Simulation summary

amorphous phase of In-Ga-Zn-O with 4:2:3 cation stoichiometry, O atom (bonded to 4 In; 3.58 Å from the defect) at an O vacancy (charge 0; the missing O was bonded to 1 In, 1 Ga and 1 Zn; nearest metals Ga at 1.5 Å, Zn at 1.6 Å, In at 2.1 Å, In at 3.2 Å and In at 3.4 Å) by LAK on r²SCAN geometries (remark: such values missed their lab check; a learned potential made the glass) => oxygen-17 quadrupolar coupling C_Q 1.71 MHz
amorphous In-Ga-Zn oxide (In:Ga:Zn = 1:3:2), O atom (bonded to 2 Ga and 1 Zn at 1.85 to 1.92 Å) (the 2nd highest in coupling of 3 such), defect-free, quenched sample 7 by r²SCAN with semicore states (remark: such values missed their lab check; a learned potential made the glass) => oxygen-17 quadrupolar coupling C_Q 4.28 MHz
InGaZnO4 in a low-density amorphous state at 5.53 g/cm³, O atom (bonded to 2 In, 1 Ga and 1 Zn; 2.73 Å from the defect) at interstitial H (charge +1; as a hydroxyl; nearest metals Zn at 2.4 Å, Zn at 2.4 Å, Zn at 2.4 Å, Ga at 2.4 Å and In at 2.7 Å) by HSE06 on r²SCAN geometries (remark: such values missed their lab check; a learned potential made the glass) => oxygen-17 quadrupolar coupling C_Q 2.70 MHz
amorphous phase of In-Ga-Zn-O with 3:1:2 cation stoichiometry, O atom (bonded to 1 In and 3 Zn; 3.48 Å from the defect) at an O vacancy holding one H (charge -1; as H on metal; the missing O was bonded to 3 In and 1 Zn; nearest metals In at 1.7 Å, In at 2.1 Å, In at 2.5 Å, In at 2.7 Å and Zn at 3.7 Å) by LAK on r²SCAN geometries (remark: such values missed their lab check; a learned potential made the glass; it may ionize in a larger cell; metals trap two of the electrons, and in HSE06 such forms are almost never as stable as charge +1) => oxygen-17 quadrupolar coupling C_Q 2.37 MHz
amorphous phase of In-Ga-Zn-O with 10:1:1 cation stoichiometry, O atom (bonded to 2 In and 1 Ga; 3.97 Å from the defect) at interstitial H (charge -1; as a hydroxyl; nearest metals In at 2.6 Å, In at 2.6 Å, In at 2.6 Å, In at 2.7 Å and In at 3.4 Å) by r2SCAN meta-GGA (remark: such values missed their lab check; a learned potential made the glass; it may ionize in a larger cell; metals trap two of the electrons, and in HSE06 such forms are almost never as stable as charge +1) => oxygen-17 quadrupolar coupling C_Q 4.59 MHz, asymmetry parameter η of the electric field gradient tensor 0.48
amorphous phase of In-Ga-Zn-O with 5:1:6 cation stoichiometry, O atom (bonded to 3 In and 1 Zn; 3.88 Å from the defect) at interstitial H (charge -1; as H on metal; nearest metals In at 1.9 Å, Zn at 1.9 Å, Zn at 2.4 Å, In at 2.5 Å and Ga at 3.2 Å) by LAK on r²SCAN geometries (remark: such values missed their lab check; a learned potential made the glass; usually not the lowest form at this charge) => oxygen-17 quadrupolar coupling C_Q -1.69 MHz
amorphous ternary oxide containing indium and zinc in a mole ratio of 1 to 1, O atom (bonded to 3 In; to 4 In without the defect; 1.87 Å from the defect) at an O vacancy (charge +2; the missing O was bonded to 4 In; nearest metals In at 1.8 Å, In at 2.3 Å, In at 2.7 Å, In at 2.7 Å and In at 3.4 Å) by r2SCAN meta-GGA (remark: such values missed their lab check; a learned potential made the glass; the structure isn't a minimum in HSE06; includes a lasting rearrangement of the glass) => oxygen-17 quadrupolar coupling C_Q 3.73 MHz, asymmetry parameter η of the electric field gradient tensor 0.69
amorphous In-Ga-Zn oxide (In:Ga:Zn = 1:2:1), O atom (bonded to 2 Ga and 1 Zn; 3.13 Å from the defect) at interstitial H (charge -1; as a hydroxyl; nearest metals Zn at 2.4 Å, Ga at 2.5 Å, Zn at 2.6 Å, Ga at 2.7 Å and Zn at 2.7 Å) by HSE06 on r²SCAN geometries (remark: such values missed their lab check; a learned potential made the glass; it may ionize in a larger cell; metals trap two of the electrons, and in HSE06 such forms are almost never as stable as charge +1) => oxygen-17 quadrupolar coupling C_Q 5.16 MHz
amorphous phase of In-Ga-Zn-O with 2:1:1 cation stoichiometry, O atom (bonded to 1 In, 1 Ga and 2 Zn; 2.94 Å from the defect) at an O vacancy holding one H (charge +1; as H on metal; the missing O was bonded to 3 In and 1 Zn; nearest metals Zn at 1.9 Å, In at 2.1 Å, In at 2.5 Å, In at 2.6 Å and Zn at 3.5 Å) by HSE06 on r²SCAN geometries (remark: such values missed their lab check; a learned potential made the glass) => oxygen-17 quadrupolar coupling C_Q 2.88 MHz
amorphous phase of In-Ga-Zn-O with 5:1:3 cation stoichiometry, O atom (bonded to 3 In and 1 Zn; 3.23 Å from the defect) at an O vacancy (charge 0; the missing O was bonded to 4 In; nearest metals In at 1.7 Å, In at 1.9 Å, In at 2.1 Å, In at 2.6 Å and Zn at 3.2 Å) by r2SCAN meta-GGA (remark: such values missed their lab check; a learned potential made the glass; it may ionize in a larger cell) => oxygen-17 quadrupolar coupling C_Q 2.17 MHz, asymmetry parameter η of the electric field gradient tensor 0.45
Ga2O3 (amorphous), O atom (bonded to 3 Ga at 1.85 to 1.92 Å), defect-free quenched configuration #1 by r2SCAN meta-GGA (remark: such values missed their lab check; a learned potential made the glass) => oxygen-17 quadrupolar coupling C_Q 5.00 MHz, asymmetry parameter η of the electric field gradient tensor 0.59
amorphous ternary oxide containing indium and zinc in a mole ratio of 1 to 3, O atom (bonded to 1 In and 3 Zn at 1.95 to 2.15 Å), defect-free quenched configuration #4 by r²SCAN with semicore states (remark: such values missed their lab check; a learned potential made the glass; the sign means little, as η is near 1) => oxygen-17 quadrupolar coupling C_Q 1.96 MHz
amorphous phase of In-Ga-Zn-O with 2:1:2 cation stoichiometry, O atom (bonded to 2 Ga and 2 Zn; to 2 Ga and 1 Zn without the defect; 2.89 Å from the defect) at an O vacancy (charge 0; the missing O was bonded to 1 In and 2 Ga; nearest metals Ga at 1.2 Å, In at 1.9 Å, Ga at 2.1 Å, Ga at 3.3 Å and Zn at 3.4 Å) by HSE06 on r²SCAN geometries (remark: such values missed their lab check; a learned potential made the glass; it may ionize in a larger cell) => oxygen-17 quadrupolar coupling C_Q -3.41 MHz
amorphous ternary oxide containing indium and zinc in a mole ratio of 5 to 1, O atom (bonded to 3 In and 1 Zn at 2.06 to 2.16 Å), defect-free quenched configuration #1 by LAK on r²SCAN geometries (remark: such values missed their lab check; a learned potential made the glass) => oxygen-17 quadrupolar coupling C_Q -1.81 MHz
amorphous ternary oxide containing gallium and zinc in a mole ratio of 1 to 5, O atom (bonded to 4 Zn; 3.62 Å from the defect) at an O vacancy holding two H (charge +2; as one H on metal and a hydroxyl; the missing O was bonded to 2 Ga and 1 Zn; nearest metals Ga at 1.4 Å, Zn at 1.9 Å, Ga at 2.3 Å, Zn at 3.6 Å and Zn at 3.6 Å) by r2SCAN meta-GGA (remark: such values missed their lab check; a learned potential made the glass; includes a lasting rearrangement of the glass) => oxygen-17 quadrupolar coupling C_Q 1.72 MHz, asymmetry parameter η of the electric field gradient tensor 0.80
amorphous phase of In-Ga-Zn-O with 2:2:1 cation stoichiometry, O atom (bonded to 1 In, 1 Ga and 2 Zn; 3.24 Å from the defect) at interstitial H (charge -1; as a hydroxyl; nearest metals Zn at 2.5 Å, Ga at 2.5 Å, In at 2.7 Å, Ga at 2.8 Å and Ga at 2.8 Å) by LAK on r²SCAN geometries (remark: such values missed their lab check; a learned potential made the glass; metals trap two of the electrons, and in HSE06 such forms are almost never as stable as charge +1) => oxygen-17 quadrupolar coupling C_Q -1.88 MHz
amorphous phase of In-Ga-Zn-O with 4:1:1 cation stoichiometry, O atom (bonded to 2 In and 1 Ga; 2.70 Å from the defect) at interstitial H (charge +1; as a hydroxyl; nearest metals Ga at 2.4 Å, In at 2.7 Å, In at 2.7 Å, Ga at 2.9 Å and Ga at 3.1 Å) by r2SCAN meta-GGA (remark: such values missed their lab check; a learned potential made the glass) => oxygen-17 quadrupolar coupling C_Q 4.87 MHz, asymmetry parameter η of the electric field gradient tensor 0.05
In2O3 (amorphous), O atom (bonded to 3 In at 2.09 to 2.24 Å), defect-free quenched configuration #3 by r²SCAN with semicore states (remark: such values missed their lab check; a learned potential made the glass; the sign means little, as η is near 1) => oxygen-17 quadrupolar coupling C_Q -4.49 MHz